| Formula | Symmetry | System | Functional | Remark | Substitution energy [eV] |
|---|---|---|---|---|---|
| TiNbCo4 | F-43m | Ru_Co defect, on 1 of 16 sublattice sites | AM05 | doubtful: it includes the strain energy of another functional's geometry | 0.27 |
| C15b Laves phase MgCu4Sn | - | In_Mg defect, on 1 of 4 sublattice sites | MACE-MPA-0 (machine-learned potential) | - | 0.77 |
| 2H-MoTe2 | P63/mmc | I substituting for Te, 1 in 16 | WC | doubtful: it includes the strain energy of another functional's geometry | 0.75 |
| NbCo2 | Fd-3m | Au_Co defect, on 1 of 16 sublattice sites | DFT-PBEsol | - | 1.02 |
| hcp Re | P63/mmc | Mo substituting for Re, 1 in 36 | PET-OMAD-S (machine-learned potential) | - | 0.37 |
| Li4BaSe2I2 | P4/mmm | Bi_Se defect, on 1 of 8 sublattice sites | PBE+D4 | doubtful: it includes the strain energy of another functional's geometry | 3.43 |
| RuIr3Ni2Si3 | P3m1 | Al_Ir defect (next to 3 Ni, 1 Ru and 6 Si), on 1 of 12 sublattice sites | DFT-r2SCAN | - | 0.76 |
| ReO3-type molybdic anhydride | Pm-3m | Ta_Mo defect, on 1 of 8 sublattice sites | DFT-PBEsol | - | -1.64 |
| 3R-tungsten(IV) sulfide | - | Se_S defect (site 1 of 2), on 1 of 24 sublattice sites | r2SCAN+rVV10+SOC | doubtful: it includes the strain energy of another functional's geometry | 0.58 |
| HfZrC | Pmn2_1 | Ti_Hf defect, on 1 of 8 sublattice sites | DFT-r2SCAN | - | 0.19 |
| ordered Mo0.5W0.5Se2 | P-3m1 | Sb_W defect, on 1 of 6 sublattice sites | rev-vdW-DF2 | doubtful: it includes the strain energy of another functional's geometry | 4.33 |
| hafnium silicon selenide (HfSiSe) | P4/nmm | C_Se defect, -1% biaxial strain in the (001) plane, 1/16 doping | AM05 | doubtful: it includes the strain energy of another functional's geometry | 3.57 |
| C15 TaV2 | Fd-3m | Hf_Ta defect, on 1 of 8 sublattice sites | DFT-PBE | doubtful: it includes the strain energy of another functional's geometry | 0.51 |
| ordered Ga0.5Al0.5N | R3m | P_N defect (next to 1 Al and 3 Ga), on 1 of 14 sublattice sites | revPBE+D3(BJ) | doubtful: it includes the strain energy of another functional's geometry | 2.79 |
| Sn2CSi | P-4m2 | Ga substituting for Sn, 1 in 16 | DFT-r2SCAN | - | -0.22 |
| ordered CaHf0.5Zr0.5S3 | R3 | As_S defect (site 2 of 2), on 1 of 18 sublattice sites | MACE-MPA-0 (machine-learned potential) | - | 2.15 |
| MoSi2-type Ti2Zn | I4/mmm | Cu substituting for Zn, 1 in 9 | DFT-PBEsol | - | 0.17 |
| ordered YSc0.5In0.5N2 | P4mm | C_N defect (next to 4 In, 1 Sc and 1 Y), on 1 of 16 sublattice sites | SevenNet-0+D3(BJ) (machine-learned potential) | - | 2.15 |
| ThGa2 | I4_1/amd | Ge_Ga defect, +1.6% biaxial strain in the (001) plane, 1/20 doping | DFT-PBEsol | doubtful | 0.18 |
| perovskite KMgF3 | Pm-3m | Ag substituting for K, 1 in 7 | DFT (LDA) | doubtful: it includes the strain energy of another functional's geometry | 4.66 |
| Nowotny–Juza lithium zinc nitride | - | Mg_Li defect, on 1 of 16 sublattice sites | DFT-PBE | doubtful | 1.14 |
| ordered W0.5Mo0.5Si2 | Imma | Ga_Si defect (next to 3 Mo, 5 Si and 2 W), on 1 of 24 sublattice sites | PET-OMat-S (machine-learned potential) | - | 0.61 |
| rutile MgF2 | P42/mnm | Au substituting for Mg, under +1.5% of biaxial strain in the (001) plane, 1 in 8 | PET-OMat-S (machine-learned potential) | - | 8.97 |
| TiMoS4 | P-6m2 | N substituting for S (next to 3 Ti), 1 in 16 | DFT (LDA) | doubtful: it includes the strain energy of another functional's geometry | 0.47 |